First-principles data

Within ωB97M-V//ωB97X-D3(BJ), gaseous nPrCHO (name: butanal) is found to have a change in the cation's energy on relaxing from the neutral's geometry of -0.12 eV.
Within ωB97M-V//ωB97X-D3(BJ), gaseous V(SiH3)3 (name: tris(silyl)vanadium) is found to have a change in the cation's energy on relaxing from the neutral's geometry (the cation is rearranged) of -1.60 eV and a change in the anion's energy on relaxing from the neutral's geometry of -1.64 eV.
gaseous GeMeI3 (name: triiodo(methyl)germane) was studied in ωB97M-V//ωB97X-D3(BJ), where its change in the cation's energy on relaxing from the neutral's geometry (the cation is rearranged) equals -0.59 eV and its change in the anion's energy on relaxing from the neutral's geometry equals -1.08 eV.
gaseous WMe4 (name: tetramethyltungsten) was studied in ωB97M-V//ωB97X-D3(BJ), where its change in the cation's energy on relaxing from the neutral's geometry equals -0.25 eV.